We ran RPBE on r2SCAN geometries on Zn substituting for Si (ZnSi) in trinickel silicide (space group Pm-3m, #221) (remark: not checked against measurements) and found that its heat of solution of zinc (references: bulk Zn and bulk Si) is 1.25 eV.

When the S interstitial (S_i) in tungsten (space group Pm-3n, #223) (most stable site, S next to 5 W, S taken from H2S with release of H2) is calculated with r2SCAN+rVV10 on rescaled r2SCAN geometries (remark: not checked against measurements), the solution energy without ZPE correction is 4.07 eV and the impurity solution energy after r2SCAN zero-point correction is 4.02 eV.

When the Os interstitial (Os_i) in tantalum mononitride (space group P-62m, #189) is calculated with r2SCAN (remark: not checked against measurements; may not be converged with the cell's size), the dissolution energy of Os, referenced to bulk Os is 8.75 eV.

When Cr substituting for vanadium (Cr_V) in divanadium nitride (space group P-31m, #162) is calculated with r2SCAN (remark: not checked against measurements), the heat of solution of chromium (references: bulk Cr and bulk V) is 1.17 eV.

We ran PBEsol on rescaled r2SCAN geometries on the F interstitial (F_i) in vanadium disilicide (space group P6_222, #180) (most stable site, F next to 1 Si and 2 V, F taken from F2 gas) (remark: not checked against measurements) and found that its solution energy without ZPE correction is 1.48 eV and its impurity solution energy after r2SCAN zero-point correction is 1.53 eV.

We ran PBEsol on r2SCAN geometries on the Si interstitial (Si_i) in TiTaN2 (titanium tantalum nitride) (space group I4_1/amd, #141) (an ordered alloy) (remark: not checked against measurements; it pushes an atom of N off its site) and found that its dissolution energy of Si, referenced to bulk Si is 8.49 eV.

When Hf_i in a-SiN:H ([H] = 20 at.%) (charge +3, Fermi level at mid-gap, mean over cells' lowest sites) is calculated with PBEsol on r2SCAN geometries (remark: not checked against measurements; the glass is a bond-switching model; the guest binds to a flaw of the glass in some cells), the heat of solution relative to bulk Hf is 2.74 eV and the dissolution energy with respect to a free Hf atom is -4.32 eV.

We ran PBEsol on r2SCAN geometries on an excess Ag atom in non-crystalline GeSe2 (charge +1, Fermi level at mid-gap, mean over cells' lowest sites) (remark: not checked against measurements; a learned potential made the glass; the guest binds to a flaw of the glass in some cells; the glass settled further in some cells) and found that its heat of solution relative to bulk Ag is 0.15 eV and its dissolution energy with respect to a free Ag atom is -2.94 eV.